Computed values

[r2SCAN+rVV10] Pca2_1 ZrO2 (001) slab in vacuum (8 cation layers), 1 O²⁻ relocated to the positive face from the negative face for every 53 Å², 1 by 2 surface cell, polar direction parallel to c (remark: not checked against measurements; rough, as the bare film leaves this phase): formation energy per surface charge pair, referenced to the bare film (negative values are favorable) = 2.820 eV
[r2SCAN+rVV10] Pca2_1 HfO2 (101) slab in vacuum (8 cation layers), polar axis ∥ c, 1×2 cell (73 Å²), OH⁻ adsorption on the (+) face and H⁺ adsorption on the (−) face, 3 each per cell (remark: not checked against measurements; includes the effect of the field from its faces' net charge; the bare film is only metastable): H2O uptake energy of the bare film, normalised to the number of charge pairs placed on its faces (negative if favourable) = -2.917 eV
[r2SCAN on r2SCAN+rVV10 geometries] t-Hf0.5Zr0.5O2 (001) slab in vacuum (P42/nmc, 6 cation layers), orientation referred to a 3.6 × 3.6 × 5.2 Å cell, alternate Hf and Zr planes, 1 replacements of 3 O by 2 N on each surface per 26 Å² cell (remark: not checked against measurements; the film left that phase as it relaxed, and what it became depends on the search; the bare film is only metastable): E_sub per 2 N replacing 3 O (bare film reference, NH3 source, H2O by-product, negative if favorable) = 5.249 eV